Calculated properties

SiC in P63mc, Mg on Si's site at the C core of the basal 90° Shockley partial, 4H polytype, Burgers vector 1/3⟨1-100⟩, line along ⟨11-20⟩, glide plane (0001), core structure: glide set, with the double-period reconstruction, one defect per 12.3 Å of line by r2SCAN meta-GGA (remark: this method missed its lab check in Si) → defect–dislocation binding energy at E_F = E_V + 0.48 eV, positive for attraction 1.76 eV, defect–dislocation binding energy at E_F = E_V + 2.4 eV, positive for attraction 0.99 eV
α-quartz SiO2, B substitutional on Si complexed with a P substitutional on Si (B_Si–P_Si), μ_tot(q = -1) = 1 μB, μ_tot(q = -2) = 0 μB, q = -1 in a metastable atomic configuration by HSE06 hybrid DFT (remark: one charge is never the lowest (negative U); the pair isn't bound at some charges; such energies were too low in their lab check) → vertical absorption energy for exciting an electron from the defect at charge -2 to the conduction band 4.93 eV, E_em for hole capture at q = -2 (vertical, if radiative) 2.90 eV
α-Ge, S–vacancy pair (S_Ge–Va_Ge), at the measured lattice, charge +1, spin 1/2, about Cs symmetry, nucleus: Ge with 3 Ge at 2.46 to 2.48 Å, with the most spin by PBEsol on HSE06 geometries (remark: probably depends on the cell's size; sensitive to the k-mesh; rough, as it's sensitive to the k-mesh; the isotropic part lacks core polarization) → ⁷³Ge Fermi contact hyperfine interaction -123 MHz, anisotropic ⁷³Ge hyperfine coupling constant b (A∥ = a + 2b) -8.81 MHz
SiH3SiHSiH3* on ScSi(010) (Sc/Si termination, cell with c < a < b) by optB88-vdW//rev-vdW-DF2 (remark: the same calculation in rev-vdW-DF2 missed its lab check) → formation energy relative to SiH4(g) and H2(g) -1.85 eV
[TeO(C2H3O2)2(OH)3]⁻(aq), octahedral, singlet, ligand bound by 2 carboxyl O; ligand, in any protonation state: acetate by B3LYP-D4/C-PCM with 12 explicit outer waters → average Te–O(carboxyl) bond length 2.109 Å, average Te=O bond length 1.852 Å, d_avg(Te–OH) 1.962 Å, hydrogen-bond number N_HB (donor: solute, acceptor: outer waters) 1, no. of H-bonds accepted from outer H₂O 7
bare buckled-dimer Si(100)-p(2×2) surface, band of the antisymmetric deformation of CH3 bonded to Si (mixed with the umbrella of CH3 bonded to N; 6 modes per cell) at the reacting site after the step SiMe3(NMe2) → SiMe3* + NMe2*, 1.2 nm² supercell by r2SCAN+rVV10 (remark: not checked against measurements; the product may have lower forms) → I_IR per cell (E ⊥ surface) 3.9 km/mol
amorphous In2O3, O atom (bonded to 4 In; 2.64 Å from the defect) at an O vacancy with one H 2.6 Å away (charge -1; as H on metal; the missing O was bonded to 4 In; the metals nearest to the vacant site are In at 1.8 Å, In at 2.1 Å, In at 2.3 Å, In at 3.0 Å and In at 3.9 Å) by LAK on r2SCAN geometries (remark: such values missed their lab check; a learned potential made the glass; it may ionize in a larger cell; metals trap two of the electrons, and in HSE06 such forms are almost never as stable as charge +1) → ¹⁷O QCC (C_Q) 1.83 MHz
reaction cyclo[C(CH3)(NCH3)N(CH3)SiH2]* → cyclo[C(CH3)(NCH3)N(CH3)SiH]* + H* on Ni/Si-terminated NiSi(010) (axes b < a < c) by RPBE//rev-vdW-DF2 (remark: not checked against measurements; a bond is so stretched that an adsorbate may be little more than its pieces) → ΔE_rxn (species adsorbed separately) -0.59 eV
clean (110) surface of InP, etch step CF3I(g) → CF3 (on 1 In) + I (on 1 P) (CF3I breaking its C-I bond), surface unit cell of 1.47 nm² by rev-vdW-DF2//r2SCAN+rVV10 (remark: not checked against measurements) → energy barrier from the adsorbed state 0.85 eV, saddle-point energy relative to the separated reactants 0.25 eV, reverse activation energy 0.87 eV
reaction SiH3N(CH3)2* → SiH2N(CH3)2* + H* on Si-terminated CoSi2(111) precovered with 1.3 iPr-amd per nm², 1.49 nm² cell, iPr-amd: N,N'-diisopropylacetamidinate by rev-vdW-DF2 → Si-H bond length in the transition state (breaking bond) 1.55 Å, ν‡ (magnitude of the imaginary frequency, fixed slab) 245 cm^-1, net charge on the adsorbate at the saddle point (Bader partitioning) -0.36 e, zero-point vibrational energy correction to the forward reaction barrier -0.06 eV
A-La2O3, Ge substitutional on La complexed with a Ge substitutional on La (Ge_La–Ge_La), charge +1, spin 1/2, about C1 symmetry, nucleus: Ge with 3 O at 1.80 to 1.87 Å, part of the defect and with the most spin by HSE06 hybrid DFT (remark: this charge is never the stable one; the isotropic part lacks core polarization) → ⁷³Ge Fermi contact hyperfine interaction -616 MHz, anisotropic ⁷³Ge hyperfine coupling constant b (A∥ = a + 2b) -19.3 MHz
monoclinic HfO2 in No. 14, C substitutional on O complexed with a vacant O site (C_O–Va_O), at O sites with 4 Hf neighbors (average 2.20 Å) and 4 Hf neighbors (average 2.20 Å), spin moment 1 μB in the -1 charge state and 0 μB in the -2 charge state, with the -1 charge state in a metastable structure by HSE06 hybrid DFT → mass-weighted lattice relaxation ΔQ between the -1 and -2 charge states 2.77 amu^½ Å, maximum atomic displacement between charge states -1 and -2 0.10 Å
2H-AlN, Ge substitutional on Al complexed with a Mg substitutional on Al (Ge_Al–Mg_Al), charge +1, spin 1/2, about Cs symmetry, nucleus: Al with 4 N at 1.87 to 1.91 Å, 1.91 Å from the atom with the most spin, mean of 2 alike by PBEsol on HSE06 geometries (remark: the isotropic part lacks core polarization) → ²⁷Al Fermi contact coupling A_iso -15.3 MHz, ²⁷Al anisotropic hyperfine constant b (A∥ = a + 2b) 0.47 MHz
amorphous Si3N4 with 4.3 F and 4.3 NH per nm², etch step (*N)2(*NH)SiF + F2(g) → (*N)2SiF2···*NHF (F2 adding across the Si-N back bond (to *NH)), at the Si that starts bonded to F at 1.59, N at 1.69, N at 1.80 and N at 1.84 Å, 1.16 nm² cell by HSE06-D3(BJ)//r2SCAN+rVV10 (remark: one patch of a glass that a learned potential made; one site of one small amorphous model; the surface is metastable, as it has a lower form) → calculated electronic gap of the starting thin slab model, counting surface states 4.96 eV, pre-reaction highest occupied energy level of the slab with respect to vacuum -6.93 eV, slab conduction band minimum (CBM) including surface states, relative to vacuum, before reaction -1.96 eV
CdSe in No. 216, under uniaxial tension along [111], all other stress components relaxed by r2SCAN meta-GGA → Young's modulus E in the linear elastic regime 59 GPa
gaseous IrH(hfac)Cl(CO)2, hfac: hexafluoroacetylacetonate by ωB97X-D3(BJ) → molecular dipole moment 3.96 D
amorphous indium-zinc oxide (1:3 In:Zn), Zn atom (bonded to 4 O; 3.35 Å from the defect) at an O vacancy holding two H (charge 0; as two H on metals; the missing O was bonded to 4 Zn; nearest metals Zn at 1.7 Å, Zn at 2.0 Å, Zn at 2.5 Å, Zn at 3.1 Å and Zn at 3.4 Å) by r2SCAN meta-GGA (remark: such values missed their lab check; a learned potential made the glass; includes a lasting rearrangement of the glass) → ⁶⁷Zn NQCC (C_Q) -19.1 MHz, quadrupole asymmetry parameter η 0.51
hydroxylated α-Al2O3 (0001) with terminal and bridging OH densities of 5.1 and 5.1 nm⁻² respectively, reaction O-H* + MgCp2 → O-Mg(C5H5)* + CpH (first ligand exchange), 1.37 nm² surface cell by HSE06-D3(BJ)//r2SCAN+rVV10 (remark: r2SCAN+rVV10 missed its lab check on barriers; other bonds change too; the path ends above the lowest product, and the step's own rise may be far lower) → overall ΔE‡ including the desorption step (greatest rise from any state to any that follows it) 0.80 eV
dangling bond on an O atom bonded to three Hf, near the interface between amorphous HfO2 and 1L MoS2, 1.4 Å into the amorphous HfO2 from interface 2, total charge 0, reaction: O-H → bare O + H on a nearby anion by RPBE (remark: one path at one site in one model; not checked against measurements) → energy barrier from the initial state to the transition state 0.32 eV, reverse activation energy 0.34 eV, reaction energy ΔE_r (E_FS − E_IS) -0.02 eV
the aqueous cleavage of the B-O bond of B(OH)F-OSi(OH)3 (a cluster model of borosilicate glass) by OH⁻ with N(CH3)4⁺, 3 further explicit waters, etchant at 1 mol/L, its parts already together, associative path by B3LYP-D4/C-PCM (remark: this method missed its lab check) → rise in G at 25 °C evaluated between the same two points as the ωB97M-V barrier 62.2 kJ/mol
RuO(CH2CHCHCH2)* on O-precovered Ru(10-15), 8.9 O nm⁻², 1.35 nm² surface supercell by rev-vdW-DF2 (remark: this method missed its lab check on clean surfaces; the layer rearranges into a higher form than its reference, and a lower one may exist; a bond is so stretched that an adsorbate may be little more than its pieces; the search may have missed a lower arrangement of the layer) → change in E_ads with respect to the pristine surface (positive = less strongly bound) 2.28 eV
CH3 adsorbed on Al/Co-terminated CoAl(110) precovered with 7.7 Al(CH3) per nm², 0.91 nm² cell by optB88-vdW//rev-vdW-DF2 (remark: the same calculation in rev-vdW-DF2 missed its lab check on clean surfaces) → E_ads (negative if bound) -0.62 eV, change in E_ads with respect to the pristine surface (positive = less strongly bound) 1.56 eV
wurtzite ZnO, Ir substitutional on Zn (Ir_Zn), charge 0, spin 3/2, about C3v symmetry, nucleus: Zn with 4 O at 1.97 Å, 3.31 Å from the atom with the most spin, mean of 3 alike by r2SCAN on HSE06 geometries (remark: the isotropic part lacks core polarization) → ⁶⁷Zn isotropic hyperfine interaction A_iso -0.24 MHz, Zn-67 anisotropic HFCC A_dip (A∥ = A_iso + 2A_dip) -0.16 MHz
gaseous Rh(PH2)Cl2 by ωB97X-D3(BJ) → molecular dipole moment 2.68 D